DFT results

formula; symmetry; system; functional; remark; result
amorphous mixed oxide of indium, gallium and zinc in the atomic proportions 2:2:1; -; O atom (bonded to 1 In, 2 Ga and 1 Zn at 1.85 to 2.37 Å), defect-free, quenched sample 7; DFT (r2SCAN); "such values missed their lab check; a learned potential made the glass; the sign means little, as η is near 1"; "¹⁷O quadrupole coupling constant (C_Q) 3.46 MHz; quadrupolar asymmetry parameter ηQ 0.95"
rutile SnO2; P42/mnm; C on O's site, charge +4, atom: O with 1 C at 1.43 Å and 2 Sn at 2.10 to 2.29 Å, 1.4 Å from the defect; DFT (r2SCAN); "metastable, as the same atoms form a lower defect; a lower, rearranged state exists"; "ground-state Bader charge of O -1.21 e; change in O Bader charge relative to the perfect crystal 0.08 e"
Ru(0001) (bare) vs. AlN(0001) (top Al sites: 3/4 NH2, 1/4 NH3); -; "initial uptake of bis(ethylcyclopentadienyl)ruthenium after the inhibitor acetic acid (100 Pa; a full layer wherever it stays), precursor at 10 Pa"; transition-state theory on optB88-vdW//r²SCAN+rVV10 (no better than guessing on published processes); "r2SCAN+rVV10 missed its lab check on sticking probabilities; first steps on ideal surfaces, not a film's selectivity; this approach missed its lab check on selectivity; uptake on AlN may be too low; uptake on Ru(0001) is rough"; "log10 of the relative uptake rate on Ru(0001) versus AlN at 150 °C -9.7; log10 of the relative uptake rate on Ru(0001) versus AlN at 250 °C -8.1; log10 of the relative uptake rate on Ru(0001) versus AlN at 350 °C -6.9"
porous OSG (SiCOH) network of composition Si27C18O45H54 with three Si atoms for every two methyl groups; -; reaction Si-CH3 + HF → Si-F + CH4 of one molecule with one Si-CH3 bond, at one 1.84 Å bond picked as typical, with the attacked Si bonded to 3 O and 1 C, and the leaving C to 3 H and 1 Si at angles of 110°, 111° and 112° to the bond, at the transition state; r²SCAN+rVV10; the glass is a bond-switching model; "imaginary wavenumber ν̃‡ with the spectator glass atoms fixed 726 1/cm; Si–C distance for the scissile bond (attacked to departing atom) 2.09 Å; Si–F_mol distance at the attacked Si 1.95 Å; separation of the migrating hydrogen from the molecule-derived fluorine 1.22 Å; r(leaving C···transferred H) 1.31 Å"
isolated neutral Zn–Ta atom pair; -; lowest electronic state found, classical scattering by the repulsive part of the potential, by centre-of-mass energy; scalar-relativistic MP2; not checked against measurements; "momentum transfer cross-section σmt at a collision energy of 100 eV 4.30 Å²; momentum transfer cross-section σmt at a collision energy of 300 eV 2.76 Å²"
hexafluorobutadiene adsorbed on Mo(110), with half a layer of O in threefold hollows (2×1); -; coverage 0.89 per nm², intact; r²SCAN+rVV10; a bond of the surface opens; "distortion energy of the surface on adsorption 0.64 eV; E(adsorbate in adsorbed geometry) − E(relaxed free adsorbate) 4.14 eV; interaction energy of adsorbate and substrate frozen in their adsorbed geometries -6.04 eV; non-local dispersion part of the adsorption energy -0.69 eV"
bare ruthenium(0001); -; reaction HfCpCl3 → Hf(C5H5)Cl2* + Cl* (HfCpCl3 = trichloro(cyclopentadienyl)hafnium), 1.01 nm² cell, gas at 10 Pa; transition-state theory on optB88-vdW//r²SCAN+rVV10; "r2SCAN+rVV10 missed its lab check on sticking probabilities; the adsorbed molecule has a nearly broken bond"; log10 of the rate constant from the adsorbed state in s⁻¹ at 250 °C 6.4
an O vacancy holding one H in amorphous In-Ga-Zn oxide (In:Ga:Zn = 4:1:1); -; -; hybrid DFT (HSE06); "a learned potential made the glass; not checked against measurements; in r2SCAN it would probably ionise first at some sites"; "SD over sites of the lowest one-hop barrier from H on a metal to a hydroxyl, charge state +1 0.27 eV; σ of the lowest single-hop Em over sites (H transfer from metal to metal, charge +1) 0.72 eV"
bare (101) surface of anatase TiO2; -; Cl atom (bonded to Ti of the surface) of reacted MoOCl4 (split into Cl3MoO (on O and Ti) and Cl (on Ti)), coverage 0.86 per nm²; PBEsol ΔSCF on r²SCAN+rVV10 geometries; "not checked against measurements; other products may be lower"; ΔBE(Cl 2p3/2) vs. Cl bonded to Mo in MoOCl4(g) -2.63 eV
(benzene)(1,3-cyclohexadiene)ruthenium adsorbed on β-Si3N4(0001) with 6.0 F and 6.0 NH per nm²; -; coverage 0.67 per nm², intact; HSE06-D3//r²SCAN+rVV10; not checked against measurements; ΔE_ads (negative means binding) -0.74 eV
gaseous GaCl(NMe2); -; name: chloro(dimethylamido)gallium; ωB97M-V without VV10//ωB97X-D3(BJ); -; electric dipole moment 2.60 D
the reaction CH3NH2* → CH3NH* + H* on Si-terminated MnP-type RhSi(011) (axes b < a < c); -; -; harmonic transition-state theory on optB88-vdW//rev-vdW-DF2; the same calculation in rev-vdW-DF2 missed its lab check on barriers; "log10 kf(200 °C) in s⁻¹ 6.0; log10 kf(300 °C) in s⁻¹ 7.2; log10 kf(400 °C) in s⁻¹ 8.1; log10 of the reverse rate constant in s⁻¹ at 300 °C, per site at unit coverages 5.4; reactive sticking coefficient at 300 °C (log10) 0.0"
gaseous Ru(CO)4(PH3); -; name: tetracarbonyl(phosphine)ruthenium; ωB97M-V//ωB97X-D3(BJ); -; "Ru 4d character of the orbital vacated on vertical ionization 47 %; C 2p character of the orbital vacated on vertical ionization 19 %; O 2p character of the orbital vacated on vertical ionization 15 %; P 3p character of the orbital vacated on vertical ionization 9 %; RMS radius of the vertically ionized orbital 1.9 Å"
Si dangling bond (backed by two Ge and one O) with added S near the interface of HfO2/SiO2 on Si0.75Ge0.25(001) strained to Si; -; 0.4 Å into the Si0.75Ge0.25 from interface 4, the lower (001) face of Si0.75Ge0.25 against SiO2; TASK; "one site in one model; shallow levels aren't counted; a lower structure may be missing"; stable charge state for EF from EV to EC in Si0.75Ge0.25 -1 e
wurtzite ZnO; P63mc; Sn on Zn's site, charge +2, no free-carrier scattering, averaged over directions; HSE06 (partly with r²SCAN force constants) + T-matrix and Boltzmann transport; "the same calculation in r2SCAN missed its lab check on dopants that give free carriers; the defect's scattering is probably a little low; the change in the bonds probably reaches beyond the atoms calculated"; "lattice contribution to the thermal conductivity at 300 K with 1 × 10¹⁷ defects per cm³ 54.1 W/(m K); κph (T = 300 K, n_def = 1 × 10¹⁸ cm⁻³) 53.8 W/(m K); 300 K lattice thermal conductivity at a defect density of 1E19 cm-3 51.1 W/(m K); κ_latt(300 K) at a defect concentration of 1×10²⁰ cm⁻³ 37.8 W/(m K); lattice thermal conductivity at 300 K for a defect concentration of 1 × 10²¹ cm⁻³ 16.9 W/(m K)"
F solute atom at the [1-10]-axis Σ11 symmetric tilt CSL boundary on the (113) plane of fcc Cu; -; one solute atom per 0.85 nm²; DFT (r2SCAN); this method missed its lab check; min E_seg vs. substitutional solute in bulk Cu (E_seg < 0: segregation favored) -0.47 eV
restructured, hydroxylated h-La2O3(0001) surface bearing OH, after OH-to-Cl exchange at 7.5 sites per nm²; -; reaction OH(surface) + HCl(g) → Cl(surface) + H2O(g), 1.20 nm² cell; RPBE//r²SCAN+rVV10; "not checked against measurements; a rebuilt layer, which a real surface needn't reach"; "avg. reaction energy, zero to current coverage -0.62 eV; average ΔE of reaction over the coverage range from 5.0 per nm² to the present coverage -0.21 eV"
OH-terminated amorphous SiO2 (4.1 OH nm⁻²); -; "reaction O-H* + Hf(MeCp)2Me(OMe) → O-Hf(MeCp)2Me* + MeOH (Hf(MeCp)2Me(OMe) = methoxo(methyl)bis(methylcyclopentadienyl)hafnium) at a full inhibitor layer of butylphosphonic acid (bound by BuPO3H2 + OH* → PC4H10O3* + H2O; 3.4 per nm²), less one molecule per cell,, 1.45 nm² cell"; HSE06-D3(BJ)//r²SCAN+rVV10; "not checked against measurements; a spectator ligand has slipped on or left its metal; one patch of a glass that a learned potential made; the separated products may be too high; the slab has a lower form"; overall energy change of reaction from isolated reactants to isolated products 0.67 eV
the gas-phase reaction YCl3(NCMe) → YCl3 + MeCN; -; NCMe: acetonitrile; CCSD(T)//PBE0-D3(BJ); not checked against measurements; bond dissociation enthalpy (BDE) at 298 K 129.5 kJ mol⁻¹
gaseous WO2Br⁻; -; singlet, anion of: bromodioxotungsten; ωB97M-V//ωB97X-D3(BJ); -; singlet-to-triplet electronic energy change 0.36 eV
low-density amorphous InGaZnO4 (5.53 g/cm³); -; "O atom (bonded to 1 In, 1 Ga and 2 Zn; 2.87 Å from the defect) at an O vacancy (charge 0; the missing O was bonded to 1 Ga and 3 Zn; nearest metals Zn at 1.7 Å, Ga at 1.8 Å, Zn at 2.2 Å, Zn at 3.3 Å and Zn at 3.5 Å)"; HSE06 on r²SCAN geometries; "such values missed their lab check; a learned potential made the glass"; ¹⁷O quadrupole coupling constant (C_Q) 2.23 MHz
amorphous In-Ga-Zn oxide (In:Ga:Zn = 4:2:3); -; "O atom (bonded to 3 In and 1 Ga; 3.34 Å from the defect) at an O vacancy holding one H (charge +1; as H on metal; the missing O was bonded to 3 In and 1 Zn; nearest metals In at 2.1 Å, In at 2.3 Å, Zn at 2.4 Å, In at 2.7 Å and Zn at 3.1 Å)"; DFT (r2SCAN); "such values missed their lab check; a learned potential made the glass"; "¹⁷O quadrupole coupling constant (C_Q) 3.30 MHz; quadrupolar asymmetry parameter ηQ 0.57"
F-for-O substitution in amorphous In-Ga oxide with 1 In to every 2 Ga; -; at an O site originally bonded to Ga at 1.86 Å, Ga at 1.87 Å, Ga at 2.06 Å; DFT (r2SCAN); "a learned potential made the glass; not checked against measurements; one site in one model; includes a lasting rearrangement of the glass"; E_CBM - E(-/+) -1.19 eV
H-terminated Si(110) (apart from the reaction site); -; band of the bend of SiH bonded to Ge and two Si (2 modes per cell) at the reacting site after the step Cl* + H* → HCl(g) (at two bonded surface atoms (Ge-Cl and Ge-H)), 1.3 nm² cell; DFT (PBEsol); the product may have lower forms; intensity-weighted harmonic frequency ΣI_iω_i/ΣI_i 578 1/cm